NbRh2Cu [P4/mmm]
functional: r2SCAN+SOC
density of states within about 0.4 eV of the Fermi level: 0.301 states/eV per atom

Ti7CN6 [C2/m], neutral missing nitrogen atom (site 2 of 3), 42-atom cell
functional: r2SCAN+rVV10
density of states within about 0.4 eV of the Fermi level: 0.388 states/eV per atom

Zr4V4RuNi3 [Amm2]
functional: r2SCAN+rVV10
density of states within about 0.4 eV of the Fermi level: 1.044 states/eV per atom

Nb3S4 [P-3m1]
functional: r2SCAN+D3(BJ)
density of states within about 0.4 eV of the Fermi level: 0.297 states/eV per atom

La3YBi3Sb [Amm2]
functional: PBEsol
density of states within about 0.4 eV of the Fermi level: 0.200 states/eV per atom
energy of mixing from La3YSb4 and La3YBi4 in the Cmmm structure: 2.024 meV/atom

hexagonal WC [P-6m2], Mg substituting for W, 4.17% Mg
functional: PBEsol
density of states within about 0.4 eV of the Fermi level: 0.255 states/eV per atom

LaCoIrGe2 [I-4m2], neutral La-on-Ir antisite, 25-atom cell
functional: r2SCAN+rVV10
density of states within about 0.4 eV of the Fermi level: 0.560 states/eV per atom

La2Nb2O5S2 [I4/mmm], neutral missing niobium atom, 33-atom cell
functional: r²SCAN
density of states within about 0.4 eV of the Fermi level: 0.077 states/eV per atom

SrScPt2In [I-4m2], magnesium substitutional on indium, 1 in 5
functional: HSE12s
density of states within about 0.4 eV of the Fermi level: 0.495 states/eV per atom

Ba4Mg3Ag [P4/mmm], indium substitutional on magnesium (14-fold site), 1 in 12
functional: r2SCAN+SOC
density of states within about 0.4 eV of the Fermi level: 0.892 states/eV per atom

Ag2AlTe3 [Cc], neutral missing tellurium atom (site 3 of 3), 36-atom cell
functional: r²SCAN
density of states within about 0.4 eV of the Fermi level: 0.413 states/eV per atom

SrCa2ZnN [P4/mmm], neutral Zn vacancy, 30-atom cell
functional: HISS
density of states within about 0.4 eV of the Fermi level: 0.519 states/eV per atom

Co2AlGe [P4/mmm], indium substitutional on germanium, 1 in 8
functional: PBEsol
remark: doubtful: the cells may be in different spin or electronic states, so their differences needn't come from the stated change
density of states within about 0.4 eV of the Fermi level: 0.517 states/eV per atom

Ag8PdZnAl2 [P4mm], middle pair
functional: PBEsol
density of states within about 0.4 eV of the Fermi level: 0.299 states/eV per atom

Rh3Co7 [P-6m2], zinc substitutional on cobalt (site 3 of 4), 4.76% Zn
functional: r²SCAN
density of states within about 0.4 eV of the Fermi level: 0.817 states/eV per atom
spin polarisation near the Fermi level: -53.30 %
net spin moment of the cell: 41.71 μB
largest spin moment on one atom: 1.954 μB

TaCo2 [Cmcm]
functional: r²SCAN
density of states within about 0.4 eV of the Fermi level: 1.236 states/eV per atom
spin polarisation near the Fermi level: -15.96 %
largest spin moment on one atom: 1.689 μB